We ran DFT-PBEsol on Cl substituting for Se (site 2 of 2) in a sheet of Mo4S5Se2Te (1 in 8) and found that its substitution energy is 0.91 eV. When substitutional magnesium on the calcium site (MgCa) (14-fold site) in trigonal Ca₉Sn₃O₂ [P3̄m1, no. 164] (on 1 of 18 sublattice sites) is calculated with DFT-r2SCAN, the substitution energy is 1.31 eV. We ran DFT-HSE06 on substitutional zinc on the gallium site (ZnGa) (next to 8 Ga and 1 Ge) in monoclinic Ga₈Ge [C2/m, no. 12] (on 1 of 24 sublattice sites) (remark: doubtful) and found that its substitution energy is 0.04 eV. We ran DFT (LDA) on substitutional germanium on the carbon site (GeC) in trigonal Si₁₁C [P3m1, no. 156] (on 1 of 4 sublattice sites) (remark: doubtful: it includes the strain energy of another functional's geometry) and found that its substitution energy is -2.91 eV. When substitutional hafnium on the niobium site (HfNb) in cubic NbFe₄Rh [F4̄3m, no. 216] (on 1 of 4 sublattice sites) is calculated with PET-OMat-S (machine-learned potential), the substitution energy is -0.46 eV. When substitutional lead on the gallium site (PbGa) (next to 3 As and 1 P) in monoclinic Ga₂AlPAs₂ [C2, no. 5] (on 1 of 12 sublattice sites) is calculated with vdW-DF2 (remark: doubtful: it includes the strain energy of another functional's geometry), the substitution energy is 1.73 eV. We ran r²SCAN+D3(BJ)+SOC on substitutional titanium on the germanium site (TiGe) in orthorhombic magnesium germanium nitride (on 1 of 8 sublattice sites) (remark: doubtful: it includes the strain energy of another functional's geometry) and found that its substitution energy is -2.73 eV. When substitutional tantalum on the titanium site (TaTi) (site 2 of 2) in monoclinic Sr₂Ti₃O₈ [C2/m, no. 12] (on 1 of 6 sublattice sites) is calculated with PET-OMat-S+D3(BJ) (machine-learned potential), the substitution energy is 0.82 eV. We ran DFT-HSE06 on substitutional cobalt on the ruthenium site (CoRu) in hexagonal RuIr₃ [P6₃/mmc, no. 194] (on 1 of 6 sublattice sites) (remark: doubtful: it includes the strain energy of another functional's geometry) and found that its substitution energy is -0.58 eV. When substitutional aluminum on the tin site (AlSn) (site 4 of 6) in monoclinic ordered Sn₀.₅Ge₀.₂₅Si₀.₂₅ [Pm, no. 6] (on 1 of 12 sublattice sites) is calculated with PET-OMat-S (machine-learned potential), the substitution energy is 0.07 eV. When substitutional platinum on the rhodium site (PtRh) in tetragonal MnRh₂S₄ [I4₁/amd, no. 141] (on 1 of 8 sublattice sites) is calculated with DFT-r2SCAN, the substitution energy is 1.06 eV. When substitutional indium on the tin site (InSn) in triclinic TiSnSe₄ [P1̄, no. 2] (on 1 of 4 sublattice sites) is calculated with optB88-vdW (remark: doubtful: it includes the strain energy of another functional's geometry), the substitution energy is -0.05 eV.